PBE+D3(BJ) predicts that BiSb2S3 (P3m1) has an average volume per atom of 25.3 Å3/atom.

rev-vdW-DF2 predicts that NbWTe4 (P-6m2) (ε = -3% along [11-20], all other strain components zero) has an electronic DOS in a window of about ±0.2 eV centered on the Fermi energy of 0.628 states/eV per atom, an elastic strain energy of 8.375 meV/atom and an axial stress under uniaxial loading (tensile positive) of -3.156 GPa.

MACE-MPA-0 (machine-learned potential) predicts that Hf2VN3 (P-3m1) (+2.4% biaxial strain in (11-20), no Poisson relaxation) has an elastic strain energy of 21.27 meV/atom and a ⟨σ∥⟩ (tension positive) of 12.34 GPa.

r2SCAN+D3(BJ)-ATM gives ScAlN2 (R-3m) a lowest zone-center optical phonon frequency (negative if imaginary) of 224.4 cm^-1 and an average ε∞ of 7.127.

PET-MAD-S 1.6 (machine-learned potential) gives Hf2Ti3N5 (R-3m) (+2% biaxial strain in (0001), no Poisson relaxation) an elastic strain energy of 13.52 meV/atom and a ⟨σ∥⟩ (tension positive) of 9.909 GPa.

PET-OMat-S (machine-learned potential) predicts that Ag2In (P63/mmc) (at 10 GPa) has an average volume per atom of 17.8 Å3/atom.

PBEsol gives VRh3 (Pm-3m) (remark: without LO-TO splitting) a highest-frequency Γ mode without LO–TO splitting of 234 cm^-1.

PBEsol gives Co6ZrSiGe5 (P6mm) an electronic DOS in a window of about ±0.4 eV centered on the Fermi energy of 0.701 states/eV per atom.

PBEsol+D3(BJ) gives Ga3AsSb2 (I-4m2) a lowest zone-center optical phonon frequency (negative if imaginary) of 46.80 cm^-1.

PBE+D3(BJ) predicts that InAuS (Cmme) (remark: doubtful: it relaxed to a cell whose proportions differ from the given one's by over 8%) has an electronic DOS in a window of about ±0.2 eV centered on the Fermi energy of 0.218 states/eV per atom.

mBJ predicts that CdZnTe2 (R3m) (+1.2% shear strain between [1-100] and [0001]) has a calculated band gap of 1.91 eV.

PBE+U gives BaEu2Cu4Si16 (I4/mmm) a formation energy of -0.06 eV per atom.

r2SCAN predicts that Ga6P2NAs3 (P31m) (remark: doubtful: so small a gap may close between the k-points) has a calculated band gap of 0.02 eV.

WC predicts that BaSrHf2O6 (P4/mmm) (remark: doubtful: it includes the strain energy of another functional's geometry) has a formation energy of -3.66 eV per atom.

PBEsol gives K3ZnCl5 (I4/mcm) a reciprocal of the direction-averaged inverse hole effective mass of 2.598 m_0.

GW (G0W0@PBE) predicts that hafnium oxide (P42/nmc) has a calculated band gap of 6.33 eV. In the lab, HfO2 (phase not stated) shows a band gap of 5.65 eV (300 K).